Crystal, Space group, System, Theory, Remark, Work function [eV]
rhombohedral Ti7Sn4(10-11), R-3m, 14.3-Å-thick slab, PBEsol, -, 3.84
orthorhombic CaZn2AlSi(100), Imm2, 12.0-Å-thick slab, r²SCAN, -, 3.98
rhombohedral V3Cr2Al2(10-11), R-3m, 14.3-Å-thick slab, PBEsol, doubtful, 4.39
orthorhombic MoRu6Al5(001), Immm, 19.0-Å-thick slab, r²SCAN+D3(BJ), -, 4.69
YScInAl, F-43m, "(110) surface, 10.0 Å film", HSE06, -, 3.47
Hf3RuZn2, -, "(110) thin film, roughly 9 Å in thickness, outermost Ru sites occupied by Co", HSE06, -, 4.34
tetragonal ytterbium oxybromide, P4/nmm, "two-dimensional crystal, 2L", r²SCAN+D4, -, 7.12
monoclinic Sr3In4Al2(010), C2/m, 4.9-Å-thick slab, PBEsol, -, 2.90
monoclinic Sc5S6(010), C2/m, 10.9-Å-thick slab, r²SCAN, -, 3.30
orthorhombic TiNb5Mo6(001), Immm, 6.8-Å-thick slab, PBEsol, -, 4.69
tetragonal MgTiIrPt(100), I-4m2, 6.2-Å-thick slab, HSE06, -, 4.42
trigonal CoNi3Cu2(0001), P-3m1, 18.2-Å-thick slab, r²SCAN, -, 5.18
rhombohedral KRhSe2(11-20), R3m, 3.8-Å-thick slab, WC, -, 3.53
hexagonal YAgAl(11-20), P-6m2, 4.6-Å-thick slab, r²SCAN+D3(BJ)-ATM, "doubtful: the cells may differ in a second way, such as a distortion that only some of them made, so their differences needn't come from the stated change", 3.75
Sb4Se3Te3, -, "neutral Sb vacancy defect (VSb) (site 1 of 4) in a sheet, 20-atom simulation cell", PBEsol, doubtful, 4.53
orthorhombic Sc5BiSe4(010), Immm, 8.3-Å-thick slab, PBEsol, -, 3.21
Ti6In2N, -, "(111) thin film, with a thickness of about 10 Å, orientation given in the ordered crystal's own axes", LDA, -, 4.72
tetragonal CaY2As2(100), P4/mbm, 11.6-Å-thick slab, PBEsol, -, 3.52
Rb2HgGeSe4, -, "(001) film, about 14 Å thick (on the ordered crystal's own axes)", r²SCAN, -, 5.44
tetragonal MgPtIn(100), I4mm, 8.7-Å-thick slab, LDA, -, 4.14
Mn5Fe, -, "(010) film, about 11 Å thick", HISS, "doubtful: the run may have ended in a false, metastable or unconverged electronic or spin state", 3.29
AuBi, -, "(001) thin film, roughly 12 Å in thickness, outermost Au sites occupied by Pd", HSE12s+SOC, -, 4.37
monoclinic Pd4Au3Sn2(010), C2/m, 4.1-Å-thick slab, HSE06, -, 4.80
Zr3C, -, "(11-20) thin film, roughly 8 Å in thickness, outermost Zr sites occupied by Hf", r²SCAN, -, 3.32